## Ta7Nb(100) surface in I4/mmm, 11.6 Å slab
hybrid DFT (HSE06) results
calculated energy band gap: 0.00 eV

## LaPtAuSi2(100) surface in P4/nmm, 12.9 Å slab
DFT (r2SCAN) results
WF: 4.12 eV

## Ru10SiGe in C2/m
mBEEF results
calculated energy band gap: 0.00 eV

## RbBeI3 in C2/m
PET-OMAD-S (machine-learned potential) results
minimum optical phonon frequency ω_min at the Γ point (imaginary modes negative): 17.75 cm-1